Simulation summary

Ti2Tc2NiPdAl2 (P-4m2), 2 + 2 superlattice; hybrid DFT (HSE06) (remark: doubtful: it includes the strain energy of another functional's geometry); ΔEf -0.76 eV/atom
Cu6InSn (P-3m1, #164), 2 + 2 superlattice; DFT (r2SCAN); crystal density 9.124 g cm⁻³; ⟨dNN⟩ 2.602 Å; lattice parameter a 5.496 Å; lattice parameter c 8.555 Å; average distance between Sn and its 12 nearest neighbours 2.738 Å; average distance between In and its 12 nearest neighbours 2.739 Å